| Crystal | Case | Functional | Remark | Result |
|---|---|---|---|---|
| amorphous InGaZnO4 of low density (4.75 g/cm³) | O atom (bonded to 3 In; 3.43 Å from the defect) at interstitial H (charge -1; as H on metal; nearest metals In at 1.8 Å, Ga at 3.0 Å, Ga at 3.0 Å, In at 3.0 Å and Zn at 3.1 Å) | r2SCAN meta-GGA | not checked against measurements; a learned potential made the glass; usually not the lowest form at this charge; without the cell's charged background, about 0.2 eV higher per unit of positive charge; with the core hole its sign may differ | O 1s BE shift (initial state only) vs. mean O BE of the defect-free film -0.26 eV; O 1s binding energy shift in the initial-state approximation, relative to the same atom without the defect -0.05 eV |
| GaCl3 adsorbed on amorphous SiO2 with 4.1 OH per nm² | coverage 0.69 per nm², intact | r2SCAN+rVV10 | one small patch, and a learned potential made the glass; the surface is metastable, as it has a lower form | surface deformation energy 0.27 eV; molecular deformation energy on adsorption 0.34 eV; interaction energy between the distorted adsorbate and distorted surface -1.99 eV; nonlocal dispersion contribution to the adsorption energy -0.23 eV; change in zero-point energy upon adsorption 0.02 eV; ω_max of the adsorbate (harmonic) 448 1/cm |